DFT results

monoclinic Cs2GeB4S9 in #5; r²SCAN+rVV10; V/N: 24.7 Å³ per atom
La2IrAgZn in P21/m; r2SCAN meta-GGA; n(La 5d) per atom summed over filled states: 2.3; centre of gravity of the occupied La 5d states with respect to the Fermi energy: -2.30 eV; n(La 4f) per atom summed over filled states: 0.2; centre of gravity of the occupied La 4f states with respect to the Fermi energy: -2.01 eV; n(Ir 5d) per atom summed over filled states: 8.0; centre of gravity of the occupied Ir 5d states with respect to the Fermi energy: -2.72 eV